Computed values

Q: What does rev-vdW-DF2 give for HCHO* dissociation to HCO* and H* on the Ir(111) surface with 1.9 preadsorbed EtCp ligands per nm² (simulation cell of 1.61 nm² in the surface plane) (remark: not checked against measurements)?
A: The ΔrE for separately adsorbed species is -0.43 eV.

Task: estimate the RPBE//rev-vdW-DF2 result for the reaction AlCpI2* → AlI2* + (Cp)* on Al-terminated D023-ZrAl3(110) (remark: this method puts whole depositions too far uphill).
Answer: ΔrE for separately adsorbed species -0.32 eV

Task: estimate the r2SCAN+rVV10 result for the etch step (*N)2(*NH)SiF + F2(g) → (*N)2SiF2···*NHF (F2 adding across the Si-N back bond (to *NH)) on non-crystalline Si3N4 with areal densities of 4.3 fluorine atoms/nm² and 4.3 NH groups/nm² (initial Si coordination: F 1.59, N 1.69, N 1.80, N 1.84 Å, cell area 1.16 nm²) (remark: not checked against measurements; one patch of a glass that a learned potential made; one site of one small amorphous model; the surface is metastable, as it has a lower form).
Answer: ΔE_rxn (separated reactants → product, best site found) -2.24 eV

Q: What does rev-vdW-DF2//r2SCAN+rVV10 give for the reaction Ta(NMe2)5 → Ta(NMe2)4* + NMe2* (dissociative adsorption) on pristine wurtzite ZnO(10-10) (1.34 nm² slab cell) (remark: not checked against measurements; a structure isn't fully relaxed; charge probably enters the slab's conduction band, so it's sensitive to the k-mesh and method)?
A: The reaction energy ΔE, separated reactants → product, at the most favorable site found is -2.52 eV.

Q: What does optB88-vdW//rev-vdW-DF2 give for the reaction Al(C2H5)(dmap)* → Al(dmap)* + C2H5* on Al/Cu-terminated θ-CuAl2(101) (dmap: 1-dimethylamino-2-propoxide) (remark: this method puts whole depositions too far uphill)?
A: The ΔrE for separately adsorbed species is 0.25 eV.

Q: What does rev-vdW-DF2 give for the reaction SiH4* → SiH3* + H* on Si-terminated Mo3Si(110) precovered with 7.4 Br per nm² (1.35 nm² cell) (remark: not checked against measurements; the layer rearranges into a higher form than its reference, and a lower one may exist; an adsorbed state may be short-lived)?
A: The ΔrE for separately adsorbed species is 0.33 eV.

Task: estimate the HSE06-D3(BJ)//r2SCAN+rVV10 result for the ligand transfer F* + AlCl(CH3)2 → Cl* + AlF(CH3)2, which hands Cl to a top Al atom (originally bonded to 5 F; already with 1 Cl in place of as many F) on five-coordinate site of α-AlF3(01-12) (lateral cell area of 1.92 nm²) (remark: not checked against measurements; other bonds change too; the ligand ends on another atom).
Answer: E(separated products) − E(most strongly bound state found) 2.74 eV

Task: estimate the r2SCAN+rVV10 result for the reaction W-O + H2 → W-H + H-O of one molecule with one W-O bond in a-WO3 (lowest value found among bonds of this type) (remark: this method missed its lab check on reaction energies; a learned potential made the glass; its cells are open ones, with large voids; the search is unsure in glasses with a metal; reducing the cations instead may be far more favourable; the attacked bond doesn't fully break).
Answer: energy of reaction from the separated gas molecule and glass, negative when energetically favored -0.21 eV

Task: estimate the r2SCAN+rVV10//rev-vdW-DF2 result for NH3* → NH2* + H* on ethylbenzene-precovered Mo(321) (1.2 molecules/nm²) (1.67 nm² cell, PhEt: ethylbenzene) (remark: not checked against measurements).
Answer: ΔrE for separately adsorbed species -1.64 eV

Task: estimate the optB88-vdW//rev-vdW-DF2 result for the elementary step AlHCl* + * → AlCl* + H* on Ni2Al3(10-11) with Al termination (remark: this method puts whole depositions too far uphill).
Answer: ΔrE for separately adsorbed species -0.23 eV

Q: What does RPBE//rev-vdW-DF2 give for the reaction Hf(CH3)2Cp2* + H* → Hf(CH3)Cp2* + CH4* on Hf/N-terminated HfN(100) (remark: this method puts whole depositions too far uphill; an adsorbed state has a lower form, perhaps behind a barrier)?
A: The ΔrE for separately adsorbed species is 0.40 eV.

Q: What does PBE0-D3(BJ) on r2SCAN+rVV10 geometries give for the reaction B-C + CH3OH → B-OCH3 + H-C of one molecule with one B-C bond in amorphous Si28B24N54C8H10 cell representing SiBCN with 8 at.% H (lowest value found among bonds of this type) (remark: the same calculation in r2SCAN+rVV10 missed its lab check on reaction energies; the glass is a bond-switching model; this glass's gap and easiest reactions may be those of defects; the attacked bond doesn't fully break)?
A: The energy of reaction from the separated gas molecule and glass, negative when energetically favored is -2.25 eV.

Q: What does rev-vdW-DF2 give for the reaction Al(N(CH3)2)2(iPr-amd)* → Al(N(CH3)2)2* + iPr-amd* on Al/Cu-terminated η2-CuAl(001) (axes b < c < a) (iPr-amd: N,N'-diisopropylacetamidinate) (remark: this method puts whole depositions too far uphill)?
A: The ΔrE for separately adsorbed species is -0.78 eV.

Task: estimate the r2SCAN+rVV10//rev-vdW-DF2 result for *CHNH → *CNH + *H on the Al/Ru-terminated RuAl(110) facet (remark: not checked against measurements; the slab's lower magnetic state isn't used).
Answer: ΔrE for separately adsorbed species -0.06 eV

Task: estimate the r2SCAN on r2SCAN+rVV10 geometries result for the reaction Ti-O + NH3 → Ti-NH2 + H-O of one molecule with one Ti-O bond in a-TiSi2O6 (lowest value found among bonds of this type) (remark: the same calculation in r2SCAN+rVV10 missed its lab check on reaction energies; a learned potential made the glass; the search is unsure in glasses with a metal).
Answer: energy of reaction from the separated gas molecule and glass, negative when energetically favored -0.77 eV

Task: estimate the rev-vdW-DF2//r2SCAN+rVV10 result for the etch step (*Si)3Si(OH) + H2O2(g) → (*Si)2Si(OH)2 + *Si(OH) (H2O2 breaking the Si-Si back bond) on slab of Si(111) whose top-layer atoms are each capped with one H (periodic slab with a lateral area of 1.15 nm²) (remark: not checked against measurements).
Answer: product energy relative to the separated reactants -3.52 eV

Q: What does RPBE//rev-vdW-DF2 give for the reaction Si3H8* + I* → SiH3SiH2SiH2* + HI* on Si-terminated hexagonal MoSi2(10-11) (remark: not checked against measurements; the surface itself rearranges; a bond is so stretched that an adsorbate may be little more than its pieces)?
A: The ΔrE for separately adsorbed species is 0.67 eV.

Q: What does rev-vdW-DF2 give for *CH3CH → *CH3C + *H on the Si/Ti-terminated Ti5Si3(0001) facet (remark: not checked against measurements; the program warned about an electronic state)?
A: The ΔrE for separately adsorbed species is -1.05 eV.

Q: What does optB88-vdW//rev-vdW-DF2 give for the reaction Al(N(CH3)2)2(dmap)* → Al(N(CH3)2)2* + dmap* on Al-terminated NiAl(100) (dmap: 1-dimethylamino-2-propoxide) (remark: this method puts whole depositions too far uphill)?
A: The ΔrE for separately adsorbed species is -0.23 eV.

Q: What does rev-vdW-DF2//r2SCAN+rVV10 give for the reaction CH3* + H* → CH4(g) (recombinative desorption) at two bonded surface atoms (In-CH3 and P-H) on otherwise clean 2×2 reconstruction of the InP(111)A face (1.80 nm² slab cell) (remark: not checked against measurements)?
A: The reaction energy to the separated products is -0.42 eV, the energy of reaction to the adsorbed products (desorption not included) is -0.53 eV and the energy needed to release the adsorbed product into the gas phase is 0.11 eV.

Task: estimate the RPBE//rev-vdW-DF2 result for the decomposition of surface-bound HCOOH to surface-bound COOH and H on Ru(0001) with 2.0 coadsorbed CH2CHCHCH2 per nm² (simulation cell of 1.02 nm² in the surface plane) (remark: not checked against measurements).
Answer: ΔrE for separately adsorbed species -0.75 eV

Task: estimate the rev-vdW-DF2 on r2SCAN+rVV10 geometries result for the reaction Ge-Se + HF → Ge-F + H-Se of one molecule with one Ge-Se bond in amorphous GeSe (mean over 3 typical bonds) (remark: the same calculation in r2SCAN+rVV10 missed its lab check on reaction energies; a learned potential made the glass; many such bonds gave no path; at some sites the attacked bond doesn't fully break).
Answer: energy of reaction from the separated gas molecule and glass, negative when energetically favored 0.59 eV

Task: estimate the RPBE//r2SCAN+rVV10 result for the reaction O-H* + HfCp(NMe2)3 → O-Hf(C5H5)(NMe2)2* + HNMe2 (first ligand exchange) on hydroxylated monoclinic-phase ZrO2(-111) at 4.5 bridging OH per nm² (periodic cell with a 1.33 nm² cross section) (remark: not checked against measurements).
Answer: ΔE from infinitely separated reactants to infinitely separated products -0.18 eV, ΔE from infinitely separated reactants to infinitely separated products for the best of the sites tested -0.23 eV, energy of reaction with all products still adsorbed, relative to the isolated reactants 0.50 eV and energy change on desorption of the product molecule (adsorbed → gas) -0.68 eV

Q: What does optB88-vdW//rev-vdW-DF2 give for the reaction NO* → N* + O* on Si/Ti-terminated C54-TiSi2(131) (axes a < b < c) (remark: not checked against measurements)?
A: The ΔrE for separately adsorbed species is -3.24 eV.